formula, symmetry, case, functional, remark, defect formation energy [eV]
TaW2CN2, P3m1, "neutral vacancy on the tungsten sublattice (V_W) (next to 6 N), 24-atom cell, from the pure elements", WC, doubtful: it includes the strain energy of another functional's geometry, 0.69
In2Al5As4Sb3, Cm, "neutral vacancy on the arsenic sublattice (V_As) (site 4 of 4), 42-atom cell, from the pure elements", MACE-MPA-0 (machine-learned potential), -, 3.16
CaHg2, P6/mmm, "neutral mercury-on-calcium antisite defect (Hg_Ca), 36-atom cell, Hg-rich", SevenNet-0 (machine-learned potential), -, -0.10
Zr5Pb3Se, P63/mcm, "neutral zirconium-on-lead antisite defect (Zr_Pb), 36-atom cell, from the pure elements", SOGGA, doubtful: it includes the strain energy of another functional's geometry, 1.67
Sc2Se3, P-31c, "neutral native selenium interstitial (Se_i), 40-atom cell, Se-rich", OFR2, doubtful: it includes the strain energy of another functional's geometry, 1.23
W3MoSe2Te6, P-6m2, "neutral selenium-on-tellurium antisite defect (Se_Te) (site 1 of 3), 36-atom cell, from the pure elements", r2SCAN, doubtful: it includes the strain energy of another functional's geometry, -0.84
Zr3SnTe8, P63mc, "neutral vacancy on the zirconium sublattice (V_Zr), 24-atom cell, from the pure elements", SevenNet-l3i5 (machine-learned potential), -, 2.71
Ag2SnSb, P21/m, "neutral tin-on-silver antisite defect (Sn_Ag) (site 2 of 2), 32-atom cell, from the pure elements", LDA, doubtful: it includes the strain energy of another functional's geometry, -0.06